First-principles data

Task: estimate the r2SCAN-D4//ωB97X-D3(BJ) result for the gas-phase dissociative ionization e⁻ + InCl3(NH3) → InCl3⁺ + NH3 + 2 e⁻ (remark: not checked against measurements).
Answer: thermodynamic threshold energy at 0 K 12.02 eV

Q: What does RPBE-D3//r2SCAN+rVV10 give for adsorbed ZrCl4 on a fluorinated α-Al2O3 (0001) surface carrying 15.3 bridging F atoms per nm² (molecular adsorbate, areal density 0.73 nm⁻²) (remark: not checked against measurements)?
A: The adsorption energy (negative if bound) is -0.39 eV.

Task: estimate the rev-vdW-DF2 result for the band of the N-C stretch of CH2 bonded to C and N (mixed with the N-C stretch of CH3 bonded to N; rock of CH3 bonded to C; 2 modes per cell) at the reacting site after the step N-H* + Hf(NEtMe)4 → N-Hf(NEtMe)3* + HNEtMe on β-Si3N4(0001) with 6.0 NH2 and 6.0 NH per nm² (1.5 nm² cell) (remark: such values missed their lab check in r2SCAN+rVV10; the product may have lower forms).
Answer: intensity-weighted band centre (harmonic) 1128 cm⁻¹

Task: estimate the ωB97M(2)//PBE0-D3(BJ) result for gaseous Ni(Me-amd)2 (Me-amd: N,N'-dimethylacetamidinate).
Answer: energy of the triplet relative to the singlet 82.0 kJ/mol

Q: What does harmonic transition-state theory on rev-vdW-DF2 give for the reaction CH2CCH* → CHCCH* + H* on Ni/Si-terminated NiSi(111) (remark: this method missed its lab check on barriers)?
A: The log10(k_f/s⁻¹) at 200 °C is 1.3, the log10(k_f/s⁻¹) at 300 °C is 3.3, the log10(k_f/s⁻¹) at 400 °C is 4.7 and the log10 of the reverse rate constant in s⁻¹ at 300 °C, per site at unit coverages is 1.7.

Task: estimate the r2SCAN result for an O atom (bonded to 1 Ga and 3 Zn; 2.74 Å from the defect) at interstitial H (charge -1; as H on metal; nearest metals Zn at 1.7 Å, In at 1.9 Å, Ga at 3.1 Å, Ga at 3.4 Å and Zn at 3.4 Å) in amorphous InGaZnO4 of low density (5.53 g/cm³) (remark: such values missed their lab check; a learned potential made the glass; usually not the lowest form at this charge).
Answer: ¹⁷O quadrupole coupling constant (C_Q) -2.31 MHz and electric field gradient asymmetry parameter 0.51

Q: What does PBE0-D3(BJ) give for the gas-phase reaction Te(SiH3)2 → Te(SiH3) + SiH3 (remark: spin-orbit coupling is treated only roughly)?
A: The BDE at 298 K is 261.6 kJ/mol and the reaction entropy change at 298 K, 1 bar is 149 J/(mol K).

Q: What does rev-vdW-DF2 give for CHCHCCH on the (111) surface of rhodium?
A: The shortest adsorbate-to-substrate C–Rh bond distance is 1.97 Å, the C–H bond length in the adsorbate is 1.10 Å and the maximum C-C bond length within the adsorbate is 1.45 Å.

Q: What does rev-vdW-DF2 give for the reaction Ti(CH3NCH2)(N(CH3)2)Cl2* → Ti(N(CH3)2)Cl2* + CH3NCH2* on Si/Ti-terminated C54-TiSi2(131) (axes a < b < c)?
A: The r(Ti···N) of the scissile bond in the transition structure is 2.60 Å, the modulus of the imaginary harmonic frequency of the transition structure on a rigid slab is 155 cm⁻¹, the q_Bader(ads) at the TS is -1.48 e and the ZPE(TS) − ZPE(reactant state) is 0.00 eV.

Q: What does rev-vdW-DF2 give for an adlayer of Al(CH3) on Co(0001) (0.85 nm² cell) (remark: the surface itself rearranges; at best metastable in rev-vdW-DF2; a forced packing, past saturation)?
A: The surface work function at 12.9 adsorbates/nm² is 3.89 eV and the q_Bader per adsorbate (average, 12.9 nm⁻²) is 0.81 e.

Q: What does r2SCAN give for H interstitial in amorphous In-Zn-O (In:Zn = 1:2) (q = -1, hydroxyl with O–Zn = 1.92 Å and O–In = 2.14 Å, next O at 1.75 Å from H) (remark: a learned potential made the glass; this method's wavenumbers just missed their lab check)?
A: The ω(O-H), harmonic stretch is 3299 cm⁻¹, the R_O-H is 0.984 Å and the Bader charge of H is 0.60 e.

Q: What does DD-PBE0 on HSE06 geometries give for a V_Ga center in β-Ga2O3 (C2/m) (charge -1, spin 1, on the Ga site with 4 O at a mean 1.84 Å, about C2h symmetry, nucleus: Ga with 4 O at 1.82 to 1.86 Å, 4.28 Å from the atom with the most spin, mean of 2 alike)?
A: The C_Q(⁶⁹Ga) is 15.8 MHz and the Voronoi atomic spin population ρ is 0.000 electrons.

Q: What does scalar-relativistic r2SCAN give for an isolated pair of neutral Ne and Te atoms (lowest electronic state found)?
A: The E_HOMO at R = 1.8 Å is -5.35 eV, the E_HOMO at R = 2 Å is -5.49 eV, the E_HOMO at R = 2.2 Å is -5.24 eV, the E_HOMO at R = 2.4 Å is -5.31 eV, the E_HOMO at R = 2.6 Å is -5.37 eV and the E_HOMO at R = 2.8 Å is -5.42 eV.

Q: What does r2SCAN+rVV10 give for (3-dimethylaminopropyl)dimethylindium adsorbed on α-cristobalite SiO2(101) with 4.9 single silanols per nm² (molecular adsorbate, areal density 0.61 nm⁻²)?
A: The Q_Bader(adsorbate), net is 0.06 e and the adsorption-induced change in vacuum level, ΔE_vac is -0.19 eV.

Task: estimate the RPBE on r2SCAN+rVV10 geometries result for single Sr atom on freestanding monolayer 1H-WS2 with a V_W defect (remark: the same calculation in r2SCAN+rVV10 missed its lab check).
Answer: E_b at the lowest-energy site, relative to the free atom (positive = bound) 3.72 eV, transition-state energy for penetration relative to the free atom -2.34 eV, ΔE_min (ref. adatom on pristine sheet) -3.49 eV and transition-state energy for passing through the sheet, relative to an adatom on the pristine sheet -2.11 eV

Task: estimate the binary-encounter-Bethe (BEB) theory on Hartree-Fock orbitals with an ωB97M-V threshold result for gaseous GeHEt3 (name: triethylgermane) (remark: not checked against measurements).
Answer: peak total electron-impact ionisation cross-section 20.7 Å² and electron energy at the ionization cross section maximum 71 eV

Q: What does rev-vdW-DF2 give for the reaction Al(CH3)BrCl* → Al(CH3)Br* + Cl* on Al/Sc-terminated Al3Sc(111) (remark: this method missed its lab check)?
A: The activation energy from the adsorbed reactant is 0.15 eV and the apparent activation barrier, referenced to the gas-phase reactant is -1.71 eV.

Q: What does ωB97M-V//r2SCAN+rVV10 with a CCSD(T) cluster correction give for the reaction Ge2H6(g) + H* → GeH3* + GeH4(g) (exchange with a surface group; the molecule's Ge atom gives one of its own H atoms to the leaving group, and takes the surface's) at a surface Si atom on hydrogen-covered silicon (001)-2×1 surface with its in-plane lattice parameter changed by +1.5% (slab model with a 2.44 nm² lateral cell) (remark: not checked against measurements)?
A: The E_a from the adsorbed state is 1.84 eV, the apparent activation energy (TS relative to the separated reactants) is 1.33 eV, the reverse reaction barrier relative to the adsorbed product state is 1.81 eV and the overall reaction barrier, maximum energy rise from any state to a subsequent state, including product desorption is 1.84 eV.

Task: estimate the transition-state theory on optB88-vdW//r2SCAN+rVV10 result for the reaction [C2H5S]* + Ru(EtCp)2 → EtCp* + [C2H5S]Ru(EtCp) (Ru(EtCp)2 = bis(ethylcyclopentadienyl)ruthenium) at a full inhibitor layer of diethyl disulfide (bound by Et2S2 → 2 C2H5S*; 2.5 per nm²) on bare Ru(0001) (1.57 nm² cell, gas at 10 Pa) (remark: not checked against measurements; from a constrained structure, not a true saddle; the final products' energy is unknown; with estimated vibrations).
Answer: log10(r_net / s⁻¹) per site at 150 °C, competing reactions neglected -37.7, log10(r_net / s⁻¹) per site at 250 °C, competing reactions neglected -30.8 and log10(r_net / s⁻¹) per site at 350 °C, competing reactions neglected -26.1

Task: estimate the LDA result for perovskite-phase SrTiO3 with Hf occupying 1 of the Ti sites in 4 formula units (epitaxial (110) film, +2% misfit strain, single-domain P1 phase, pseudocubic frame with a ≤ b, at 0 K and constant strain) (remark: the same calculation in r2SCAN+rVV10 missed its lab check; for one orientation of the dopants; the cell is polar, so this may be a frozen ferroelectric's response; omits the quantum motion that keeps real SrTiO3 non-polar).
Answer: smallest principal value of the zero-frequency dielectric tensor 47.9, median eigenvalue of the static permittivity tensor ε_s 93.9 and largest principal static dielectric constant 146

Task: estimate the LAK with a full core hole on r2SCAN geometries result for an O atom (of a hydroxyl; neighbours Zn at 1.94 Å (which has 4 O), In at 2.06 Å (5 O); H at 0.979 Å; 0.98 Å from the defect) at interstitial H (charge +1; as a hydroxyl; nearest metals Zn at 2.5 Å, Zn at 2.5 Å, Zn at 2.5 Å, In at 2.6 Å and In at 2.7 Å) in amorphous In-Ga-Zn-O (In:Ga:Zn = 2:1:2) (smeared by 1 eV, energy axis anchored to the peak position measured for ZnO) (remark: such values missed their lab check; a learned potential made the glass; the structure isn't a minimum in HSE06).
Answer: leading-edge position of the O K-edge XAS at σ_abs = 0.25 Mb 533.07 eV, O K-edge XAS centroid (528–548 eV) 539.81 eV, energy position of peak 1 of 3 in the O K-edge X-ray absorption near-edge structure 537.1 eV, hν at the 2nd of 3 O K-edge absorption maxima 540.0 eV and O K-edge absorption peak energy (3rd of 3 peaks) 543.2 eV

Q: What does PBEsol give for Sr-substituted polar orthorhombic ZrO2 with Sr on 3.12% of cation sites and 1.56% of the O sites vacant to compensate it ((001) growth plane, -3% biaxial strain, disorder represented by a single quasi-random Zr31SrO63 supercell) (remark: not checked against measurements)?
A: The mean strain-clamped static permittivity, electronic plus ionic is 24.3, the film k value (static, out-of-plane, fixed strain) is 27.9, the one third of the trace of the optical dielectric tensor is 5.47, the ε_a at fixed strain (static, long axis) is 20.6, the clamped static relative permittivity along b is 24.5 and the κ along the polar axis c (static, fixed strain) is 27.9.

Task: estimate the HISS result for the Ge_Ga–H_i center in wurtzite GaN (P63mc) (overall spin moment 1 μB when the defect charge is +1, 0 μB when it is 0, metastable arrangement when it is 0) (remark: one charge is never the lowest (negative U); the pair isn't bound at some charges; such values missed their lab check).
Answer: vertical emission energy for radiative capture of an electron by the defect in charge state +1 0.17 eV, vertical photoionisation energy for electron release from charge state 0 2.05 eV, photon energy of vertical emission on hole capture at charge 0, if radiative 2.01 eV and vertical photoionisation energy for hole release from charge state +1 3.88 eV

Q: What does r2SCAN+rVV10 give for the reaction Ta-O + NH3 → Ta-NH2 + H-O of one molecule with one Ta-O bond in vitreous Ta2O5 (single site picked for low TS energy, d(Ta–O) = 2.04 Å, attacked Ta coordination 6 O, leaving O coordination 2 Ta, ∠Ta–O–Ta = 159°, results for the product) (remark: a learned potential made the glass; other bonds change too; the attacked bond doesn't fully break)?
A: The Ta(attacked)–O(leaving) distance is 2.32 Å, the distance of the molecule's nitrogen atom from the attacked tantalum atom is 2.15 Å, the separation between the incoming molecule's N and the transferred H is 3.28 Å and the interatomic distance between the departing O and the migrating H is 0.99 Å.

Q: What does ωB97M-V//ωB97X-D3(BJ) give for the gas-phase dissociative electron attachment e⁻ + HfCl3(OiPr) → HfCl2(OiPr) + Cl⁻ (remark: not checked against measurements)?
A: The thermodynamic threshold energy at 0 K is 1.73 eV.

Q: What does r2SCAN on r2SCAN+rVV10 geometries give for a free-standing (100) film of 6 cation layers cut from monoclinic (P21/c) Hf0.5Zr0.5O2 (Hf and Zr in alternate planes, at +1.5% biaxial strain, bare) (remark: not checked against measurements)?
A: The specific surface energy (mean of both faces, relative to the equally strained crystal) is 1.8 J/m2, the ΔE vs. unstrained bulk m-phase (P21/c) is 536.5 meV per cation, the relative energy of the identically strained bulk counterpart (unstrained monoclinic P21/c bulk taken as zero) is 12.9 meV per cation and the absolute difference in E_vac between the top and bottom surfaces is 0.00 eV.

Q: What does ωB97M-V//r2SCAN+rVV10 give for the reaction O-[C4H12NSi]* + HfCp2Me2 → O-Hf(C5H5)2Me* + [C4H12NSi]Me (HfCp2Me2 = bis(cyclopentadienyl)dimethylhafnium) at a full inhibitor layer of bis(dimethylamino)dimethylsilane (bound by SiMe2(NMe2)2 + H* → SiC4H12N* + C2H7N; 1.7 per nm²), less one molecule per cell, on amorphous HfO2 with 6.7 OH/nm² (1.19 nm² of surface per supercell) (remark: not checked against measurements; an unconfirmed saddle; one patch of a glass that a learned potential made; other bonds change too)?
A: The apparent barrier (transition state vs. separated reactants) is 1.47 eV and the activation barrier relative to the adsorbed state is 2.77 eV.

Task: estimate the DD-PBE0 on HSE06 geometries result for a Co_i center in 4H-SiC (4H polytype, charge +1, spin 1, about C3v symmetry, nucleus: Co with 6 C at 2.12 to 2.29 Å and 6 Si at 2.12 to 2.53 Å, part of the defect and with the most spin).
Answer: Voronoi atomic spin population ρ 1.617 electrons

Task: estimate the PBEsol result for a single Mo adatom at a close-packed step of Cu(100) (remark: the same calculation in r2SCAN+rVV10 missed its lab check on barriers; the adatom is metastable, as it's lower once it enters or rearranges the surface).
Answer: terrace hopping barrier, upper terrace 0.593 eV, hop barrier for an adatom attached at the step's foot, moving along the step 0.361 eV, activation energy for hopping down over the step edge, starting at the upper edge 1.068 eV, Ehrlich–Schwoebel barrier for hopping (step-descent saddle energy minus terrace saddle energy) 0.553 eV, E_a for step descent by exchange (initial state at the upper step edge) 0.400 eV and saddle-point energy for step descent by exchange relative to the terrace-diffusion saddle point -0.115 eV

Task: estimate the r2SCAN result for decohesion at a (110) layer of interstitial hydrogen atoms in InP (F-43m) (H sheet density 4.05/nm² (1 per primitive cell of the plane), electrically neutral cell, separated between planes spaced 2.09 Å, both halves ending in In and P, relaxed surface carrying H after separation).
Answer: Bader charge on H -0.44 e, minimum H-P distance 1.416 Å, height of hydrogen relative to the outermost substrate atom 0.87 Å and atomic magnetic moment of hydrogen 0.00 μB

Q: What does r2SCAN give for NaCl-type AlN with 33.3% Mg and 16.7% Ta substitution on the cation sublattice (fully relaxed, single Al24Mg16Ta8N48 SQS) (remark: the same calculation in r2SCAN+rVV10 missed its lab check)?
A: The energy relative to the wurtzite-type (B4) structure is 48.0 meV per formula unit.

Task: estimate the scalar-relativistic LDA result for an isolated system of one neutral argon atom and one neutral rhenium atom (lowest-energy state found, zero impact parameter, as a function of c.m. collision energy) (remark: not checked against measurements).
Answer: internuclear separation at closest approach for E = 300 eV 0.836 Å, internuclear separation at closest approach for E = 1000 eV 0.600 Å and internuclear separation at closest approach for E = 3000 eV 0.4253 Å